{"formula": "gas-phase CH3CH2I activation by Ni(CO)3 through oxidative addition to yield Ni(C2H5)I(CO)3", "xc": "CCSD(T)//ωB97X-D3(BJ)", "remark": "the same calculation in ωB97M-V missed its lab check on activation energies; backside and radical paths weren't searched; its basis overbinds saddles with such heavy atoms, so the barrier is probably too low", "enthalpy of the singlet transition state relative to the separated reactants at 298 K [kJ mol⁻¹]": 69.7}